Calculated properties

Task: estimate the DFT (LDA) result for PbSi6C in P-42m.
Answer: electronic density of states near the Fermi level (within about 0.2 eV) 0.157 states/eV per atom

Q: What does rev-vdW-DF2 give for BaCaPt2N2 in P-4m2, #115?
A: The electronic density of states near the Fermi level (within about 0.2 eV) is 0.299 states/eV per atom.

Q: What does PBEsol+SOC give for Fe2Pd4CuPt in Cmmm, #65?
A: The electronic density of states near the Fermi level (within about 0.2 eV) is 0.695 states/eV per atom, the largest local magnetic moment (spin contribution) is 3.204 Bohr magnetons and the magnitude of the largest atomic orbital magnetic moment is 0.097 Bohr magnetons.

Task: estimate the hybrid DFT (HSE06) result for Ti4NiZn in P4/mmm, #123.
Answer: electronic density of states near the Fermi level (within about 0.2 eV) 0.486 states/eV per atom

Task: estimate the AM05 result for NbPtNi4 in F-43m, #216.
Answer: electronic density of states near the Fermi level (within about 0.2 eV) 0.796 states/eV per atom

Task: estimate the DFT-PBEsol result for ZrInSn2 in P4/mmm, #123.
Answer: electronic density of states near the Fermi level (within about 0.2 eV) 0.712 states/eV per atom, avg. Fermi velocity v_F 5.412 10⁵ m/s, Hill shear modulus 22.32 GPa, Hill-averaged Young's modulus 61.35 GPa, stiffness matrix element C11 92.36 GPa and stiffness matrix element C12 75.68 GPa

Task: estimate the HLE17 result for W3CuAl2 in P2/m, #10.
Answer: electronic density of states near the Fermi level (within about 0.2 eV) 0.533 states/eV per atom

Q: What does DFT (r2SCAN) give for ordered In0.875Al0.125 in Fm-3m, #225 (remark: doubtful)?
A: The electronic density of states near the Fermi level (within about 0.2 eV) is 0.446 states/eV per atom.

Task: estimate the hybrid DFT (HSE06) result for CrB-type NbB in Cmcm.
Answer: electronic density of states near the Fermi level (within about 0.2 eV) 0.212 states/eV per atom and avg. Fermi velocity v_F 6.595 10⁵ m/s

Task: estimate the TM result for SnSiGe2 in R3m (at 0.5 GPa).
Answer: electronic density of states near the Fermi level (within about 0.2 eV) 0.066 states/eV per atom

Q: What does HSE03 give for MgLaAuGe2 in I-4m2, #119?
A: The electronic density of states near the Fermi level (within about 0.2 eV) is 0.429 states/eV per atom.

Q: What does HISS give for MgHfPt4Zn2 in P4/mmm, #123?
A: The electronic density of states near the Fermi level (within about 0.2 eV) is 0.234 states/eV per atom.

Q: What does DFT (LDA) give for RhAu2Zn3 in P4/mmm (on the lattice of RhNi2Zn3)?
A: The electronic density of states near the Fermi level (within about 0.2 eV) is 0.287 states/eV per atom.

Q: What does DFT (r2SCAN) give for HgMn4S2Te3 in R3m, #160 (same cell size and shape as HgZn4S2Te3)?
A: The electronic density of states near the Fermi level (within about 0.2 eV) is 0.196 states/eV per atom, the electron spin polarization in an energy window around E_F is -69.14 % and the largest local magnetic moment (spin contribution) is 4.485 Bohr magnetons.

Task: estimate the DFT (r2SCAN) result for Ir3CuAl4 in P4/mmm, #123.
Answer: electronic density of states near the Fermi level (within about 0.2 eV) 0.309 states/eV per atom

Task: estimate the DFT (r2SCAN) result for CaFe2Si2 in I4/mmm (-1% uniaxial strain along [100]).
Answer: electronic density of states near the Fermi level (within about 0.2 eV) 0.427 states/eV per atom, electron spin polarization in an energy window around E_F 44.60 %, largest local magnetic moment (spin contribution) 2.257 Bohr magnetons, E(ε) − E(0) 0.294 meV per atom and longitudinal stress in uniaxial tension (+) or compression (−) -0.745 GPa

Task: estimate the LDA (VWN) result for B2 MgTl in Pm-3m.
Answer: electronic density of states near the Fermi level (within about 0.2 eV) 0.389 states/eV per atom and avg. Fermi velocity v_F 12.89 10⁵ m/s

Task: estimate the DFT (r2SCAN) result for TiZr2 in I4/mmm, #139 (same cell size and shape as HfZr2).
Answer: electronic density of states near the Fermi level (within about 0.2 eV) 1.765 states/eV per atom, avg. Fermi velocity v_F 2.452 10⁵ m/s, direction-averaged Drude plasma frequency 4.223 eV, in-plane Drude plasma frequency 4.569 eV, Drude plasma energy ħω_p along the c axis 3.426 eV and (ρλ)_avg over directions 8.259 10⁻¹⁶ Ω m²

Q: What does r²SCAN+rVV10 give for Y4TiAl5 in P4/mmm?
A: The electronic density of states near the Fermi level (within about 0.2 eV) is 0.338 states/eV per atom, the electron spin polarization in an energy window around E_F is -9.58 % and the largest local magnetic moment (spin contribution) is 0.963 Bohr magnetons.

Q: What does DFT-PBEsol give for YCu2Al3 in P6/mmm, #191 (applied [0001]–[11-20] shear of +3%)?
A: The electronic density of states near the Fermi level (within about 0.2 eV) is 0.266 states/eV per atom, the E(ε) − E(0) is 3.809 meV per atom and the shear stress component is 2.512 GPa.

Task: estimate the r²SCAN-L result for SrAgSi3 in I4mm, #107 (biaxially strained by +2.4% in the (110) plane).
Answer: electronic density of states near the Fermi level (within about 0.2 eV) 0.240 states/eV per atom, E(ε) − E(0) 7.205 meV per atom and avg. in-plane stress (+ = tension) 2.550 GPa

Q: What does r²SCAN-L give for PrPt5 in P6/mmm, #191?
A: The electronic density of states near the Fermi level (within about 0.2 eV) is 1.521 states/eV per atom, the electron spin polarization in an energy window around E_F is 57.73 % and the largest local magnetic moment (spin contribution) is 2.009 Bohr magnetons.

Q: What does DFT (r2SCAN) give for Ba2Zn2SiPb in P-6m2, #187 (applied [1-100]–[11-20] shear of +2.25%)?
A: The electronic density of states near the Fermi level (within about 0.2 eV) is 0.280 states/eV per atom, the E(ε) − E(0) is 1.546 meV per atom and the shear stress component is 0.716 GPa.

Q: What does DFT-PBEsol give for Co2AlSi2 in P-3m1, #164 (biaxially strained by +3% in the (0001) plane, cell otherwise fixed)?
A: The electronic density of states near the Fermi level (within about 0.2 eV) is 0.341 states/eV per atom, the E(ε) − E(0) is 26.93 meV per atom and the avg. in-plane stress (+ = tension) is 11.00 GPa.